Calculated properties

orthorhombic Cu<sub>14</sub>AuAs (space group #38)
functional: r²SCAN
volume: 12.2 Å³ per atom

orthorhombic SrCuSn<sub>2</sub>Se<sub>4</sub> (space group #63)
functional: r²SCAN+rVV10
absorption of a small sphere in water (400 to 700 nm): 5.9 μm²/μm³
absorption of a small sphere in water (700 to 1350 nm): 4.6 μm²/μm³